First-principles data

formula	space group	system	theory	remark	result
wurtzite MgO	P63mc	neutral H at an interstitial site, 48-atom supercell	GGA-PBEsol	-	largest displacement of a host atom 0.816 Å
ordered Hf0.5Zr0.5O2	P-4m2	neutral Hf-on-Zr antisite defect, supercell size: 24 atoms, reference: pure elements	DFT-LDA	doubtful: it includes the strain energy of another functional's geometry	E_f -0.4 eV